InGaZnO4 (amorphous), O atom (bonded to 2 In, 1 Ga and 1 Zn; 3.69 Å from the defect) at an O vacancy holding one H (charge -1; as H on metal; the missing O was bonded to 1 In, 1 Ga and 1 Zn; nearest metals Ga at 1.4 Å, In at 1.7 Å, Zn at 2.2 Å, Zn at 3.3 Å and In at 3.5 Å) / LAK on r2SCAN geometries (remark: such values missed their lab check; a learned potential made the glass; metals trap two of the electrons, and in HSE06 such forms are almost never as stable as charge +1) / ¹⁷O quadrupolar coupling constant C_Q: -2.37 MHz